Compound & Space group & Method & Remark & Result \\
\hline
LiSi$_{2}$BO$_{6}$ & Ibam, #72 & hybrid DFT (HSE06) & - & calculated smallest direct band-gap energy E$_{g}$,dir 7.53 eV; calculated band gap in the presence of spin-orbit coupling 7.23 eV \\
BaLa$_{2}$CdO$_{5}$ & I4/mcm, #140 & hybrid DFT (HSE06) & - & calculated smallest direct band-gap energy E$_{g}$,dir 4.31 eV; calculated band gap in the presence of spin-orbit coupling 4.25 eV \\
Tl$_{3}$La$_{2}$DySe$_{6}$ & C2/m, #12 & hybrid DFT (HSE06) & 4f levels left out & calculated smallest direct band-gap energy E$_{g}$,dir 2.32 eV; calculated band gap in the presence of spin-orbit coupling 1.85 eV; calculated lowest direct bandgap including spin-orbit interaction 2.22 eV \\
Zr$_{4}$O$_{5}$N$_{2}$ & P1, #1 & hybrid DFT (HSE06) & - & calculated smallest direct band-gap energy E$_{g}$,dir 3.61 eV; calculated band gap in the presence of spin-orbit coupling 3.40 eV \\